Simulation summary

We ran one-shot HSE06 on r²SCAN+rVV10 orbitals and geometries on a free-standing (-111) film of 5 cation layers cut from monoclinic (P21/c) ZrO2 (with 4 × (O replaced by 2 F) on each face per 44 Å² cell) (remark: not checked against measurements) and found that its surface energy γ (mean of both faces, relative to the crystal and free HF and H2O at 0 K) is -1.01 J m⁻², its excess energy over the bulk monoclinic (P21/c) polymorph and free HF and H$_2$O molecules at 0 K is -281.0 meV per cation, its ΔE$_{rxn}$ per O exchanged for 2 F (clean-slab reference, HF consumed, H$_2$O formed, negative if favored) is -1.425 eV and its ionization potential change ΔI compared with the bare slab (bulk valence band top to vacuum level, both faces averaged) is 2.60 eV.

When the reaction Ti(Cp)* + H* → Ti* + CpH* on Si-terminated TiSi(210) (axes b < c < a) is calculated with harmonic transition-state theory on rev-vdW-DF2 (remark: this method missed its lab check on barriers; only an estimate, as no saddle converged), the log10(k$_{rev}$/s⁻¹) at 300 °C, per site at unit coverages is 8.5.

When a vacancy of Al next to a vacancy of O in θ-Al2O3 [C2/m] (charge -2, spin 1/2, on the Al site with 4 O at a mean 1.77 Å and the O site with 3 Al at a mean 1.83 Å, about Cs symmetry, nucleus: Al with 6 O at 1.84 to 1.96 Å, part of the defect, 4.75 Å from the atom with the most spin) is calculated with PBEsol on HSE06 geometries (remark: the isotropic part lacks core polarization), the ²⁷Al isotropic hyperfine coupling constant is -0.45 MHz and the ²⁷Al dipolar hyperfine coupling b (A$_∥$ = a$_{iso}$ + 2b) is 0.27 MHz.

We ran r²SCAN on a Zn atom (neighbours O at 1.90, 1.90, 1.98 and 2.22 Å; nearest metal Ga at 2.84 Å; 4.76 Å from the defect) at an O vacancy (charge +1; the missing O was bonded to 1 Ga and 2 Zn; nearest metals Ga at 1.7 Å, Zn at 2.0 Å, Zn at 2.3 Å, Ga at 3.2 Å and Ga at 3.5 Å) in amorphous ternary oxide containing gallium and zinc in a mole ratio of 1 to 2 (remark: not checked against measurements; a learned potential made the glass; the isotropic part lacks core polarization; this form is never the stable one in HSE06) and found that its Fermi contact term a$_{iso}$ for ⁶⁷Zn is 19.6 MHz, its ⁶⁷Zn hyperfine coupling A$_{xx}$ (smallest-magnitude principal value) is 18.0 MHz, its ⁶⁷Zn hyperfine coupling A$_{yy}$ (intermediate-magnitude principal value) is 19.2 MHz and its ⁶⁷Zn HFC tensor principal value of greatest magnitude is 21.5 MHz.